PBEsol run on Ni3Sn(0001) surface in P63/mmc, #194, 6.3-Å-thick slab finished: electronic DOS in a window of about ±0.2 eV centered on the Fermi energy = 1.299 states/eV per atom
PBEsol run on K4W2OCl10 in Fmmm (remark: doubtful: it relaxed to a cell whose proportions differ from the given one's by over 8%) finished: electronic DOS in a window of about ±0.4 eV centered on the Fermi energy = 0.603 states/eV per atom
r²SCAN run on UNi2P2 in I4/mmm, (100) surface, 3.7 Å film finished: electronic DOS in a window of about ±0.2 eV centered on the Fermi energy = 0.911 states/eV per atom, spin polarization near the Fermi level = 46.47 %, largest local spin magnetic moment μ_spin = 2.631 μ_B
PBEsol run on MgNiSi(010) surface in Pnma, #62, 11.9-Å-thick slab finished: electronic DOS in a window of about ±0.2 eV centered on the Fermi energy = 0.419 states/eV per atom
rev-vdW-DF2 run on SnTe2 in R-3m, #166, 2D form, 1-layer finished: cleaving energy = 0.44 J/m^2
r²SCAN run on CrMnRuSb in F-43m, #216, neutral vacant manganese site, calculated in a cell of 32 atoms finished: electronic DOS in a window of about ±0.4 eV centered on the Fermi energy = 0.363 states/eV per atom, spin polarization near the Fermi level = 70.54 %, total magnetization of the cell = 57.07 μ_B, largest local spin magnetic moment μ_spin = 4.067 μ_B
HSE06 run on BeNaAgSiSe4 in I-4, #82 (remark: doubtful: the cell and its end members may not have kept one structure) finished: excess enthalpy over a mechanical mixture of I-4 BeAg2SiSe4 and I-4 BeNa2SiSe4 = 19.56 meV atom⁻¹
HSE06 run on Cs2HgBr in Cmcm, (001) surface, 7.7 Å film (remark: doubtful: it includes the strain energy of another functional's geometry) finished: surface energy γ = 0.14 J/m^2
r²SCAN run on MoNi2 in Cmcm, #63 finished: cell parameter a = 7.689 Å, b lattice parameter = 4.487 Å, unit-cell edge length c = 4.187 Å, density ρ = 9.808 g/cm³, ⟨dNN⟩ = 2.518 Å, minimum interatomic distance = 2.516 Å
r²SCAN run on Sc4CS3 in I4/mmm, #139 finished: electronic DOS in a window of about ±0.2 eV centered on the Fermi energy = 0.350 states/eV per atom
PBEsol run on V4Mo3Co in P4/mmm, #123 finished: electronic DOS in a window of about ±0.4 eV centered on the Fermi energy = 0.940 states/eV per atom, spin polarization near the Fermi level = 8.25 %, largest local spin magnetic moment μ_spin = 0.888 μ_B
PBEsol run on TaPt5(110) surface in C2/m, #12, 14.1-Å-thick slab finished: electronic DOS in a window of about ±0.2 eV centered on the Fermi energy = 0.655 states/eV per atom
HSEsol run on Ti3VMoC5 in Cm, #8 finished: computed band gap Eg = 0.00 eV
mTASK run on Cd3SSe2 in P63mc, neutral Cd interstitial, 48-atom cell finished: total magnetization of the cell = 0.012 μ_B, largest local spin magnetic moment μ_spin = 0.001 μ_B
PET-OMat-S (machine-learned potential) run on Ga3AlP2As2 in Cmm2, #35, neutral aluminum antisite on the arsenic site, 32-atom supercell, referenced to the pure elements finished: ΔEf = 2.71 eV
r²SCAN run on Mg5RhAg in P4/mmm, Pb substituting for Ag, 1 in 4 finished: electronic DOS in a window of about ±0.4 eV centered on the Fermi energy = 0.379 states/eV per atom